## triclinic C5H17N2NaO11P2 in P-1, No. 2
r2SCAN+rVV10 results
computed band gap: 4.63 eV

## hexagonal CsCa(CO3)F in P-62m, No. 189
r2SCAN results
electron mass (in the ab plane): 0.56 m_e
electron mass (along c): 0.60 m_e

## trigonal CaAgAu2Zn2 in P-3m1, No. 164
r2SCAN results
colour CIELAB (L*): 88
colour CIELAB (a*): -2
colour CIELAB (b*): 0.00
colour CIELAB (C*): 2

## Sc6GaS4 in Cmcm
r2SCAN results
interband ε2 (3 eV): 6.3
interband ε2 (5 eV): 5.7